Simulation summary

Task: estimate the r2SCAN meta-GGA result for a sheet of TiReS4.
Answer: mean distance to the nearest neighbour 2.386 Å, height between the outermost atoms 3.065 Å, lattice constant b 5.644 Å and mean distance from the Ti site to its 6 nearest neighbours 2.421 Å

Task: estimate the PET-MAD-S 1.6 (machine-learned potential) result for GaAlPAs (#25) (-1% biaxial strain in the (001) plane).
Answer: volume 21.4 Å³/atom

Task: estimate the r2SCAN meta-GGA result for CaPdF5 (Immm).
Answer: volume 15.6 Å³/atom

Task: estimate the HSE06 hybrid DFT result for AlSbSe4 (C2/m) (remark: doubtful: it includes the strain energy of another functional's geometry).
Answer: energy of formation -0.38 eV/atom